First-principles data

| compound | space group | system | method | remark | heat of formation [eV per atom] |
|---|---|---|---|---|---|
| monoclinic PbSnZnSe3 | No. 11 | - | SOGGA | - | -0.46 |
| hexagonal Sb3Se4 | No. 176 | - | PBEsol | - | -0.09 |
| monoclinic Y4SiO8 | No. 12 | - | SevenNet-l3i5 (machine-learned potential) | - | -3.17 |
| triclinic Li4SiGeS6 | No. 1 | - | HSE06 | doubtful: it includes the strain energy of another functional's geometry | -1.07 |
| tetragonal Ta2TiMo5 | No. 139 | - | PBEsol | - | -0.15 |
| trigonal antimony selenobromide | No. 156 | P3m1 order with 38% unlike pairs | PET-OMat-S (machine-learned potential) | doubtful: it includes the strain energy of another functional's geometry | -0.49 |
| BaSrCrNbO6 | F-43m | spins ferromagnetic | PBEsol | - | -2.86 |
| tetragonal CrZr2NbN4 | No. 119 | - | r2SCAN | - | -1.47 |